DFT results

formula  space group  system  theory  ρ(300 K) [μΩ·cm]
TiPtRu2  P4/mmm  on the lattice of TiPtNi2  r²SCAN  11.3